r²SCAN predicts that bcc Mo Σ5 (310)[001] symmetrical tilt grain boundary with La impurity (Mo-site substitution at the loosest site, GB area per solute 0.78 nm²) (remark: this method missed its lab check) has an impurity segregation energy with respect to the substitutional position in bulk Mo (negative = attractive) of -1.72 eV.